Task: estimate the DFT-r2SCAN result for tetragonal CrC (chromium monocarbide) in I4$_{1}$/amd (fixed CrB cell) (remark: doubtful: a control may not isolate what it is meant to, or may not be quite as described).
Answer: D(E) averaged from about 0.2 eV below to about 0.2 eV above E$_{F}$ 0.583 states/eV per atom, spin polarization P close to the Fermi level 0.33 % and largest local magnetic moment (spin contribution) 1.906 μ_B

Task: estimate the DFT-r2SCAN result for cubic CH$_{4}$ (methane) in I$\bar{4}$3m (remark: doubtful).
Answer: direction-averaged hole mass m$_{h}$ (harmonic mean) 2.121 m_0

Task: estimate the DFT-PBEsol result for Y3Co3Sn in Cmcm.
Answer: lowest optical phonon frequency at Γ (imaginary shown as negative) 47.02 cm⁻¹

Q: What does BEEF-vdW give for tetragonal Mo$_{4}$Ru$_{5}$Al in P4/mmm?
A: The D(E) averaged from about 0.2 eV below to about 0.2 eV above E$_{F}$ is 1.021 states/eV per atom.